Calculated properties

compound, symmetry, functional, formation energy per atom [eV/atom]
Br2 Mg2 Te1, "R3m, No. 160", HSE06+D3, -1.37